single Mo adatom on Cu(111) with 0.25 ML Ti substituted into the top layer
functional: transition-state theory on RPBE with r²SCAN+rVV10's prefactor
remark: not checked against measurements; the added element's arrangement is assumed
single-path hopping rate in the most favorable direction at 25 °C: 3.5e+06 s⁻¹
single-path hopping rate in the most favorable direction at 100 °C: 6.2e+07 s⁻¹
single-path hopping rate in the most favorable direction at 250 °C: 1.6e+09 s⁻¹
single-path hopping rate in the most favorable direction at 400 °C: 1e+10 s⁻¹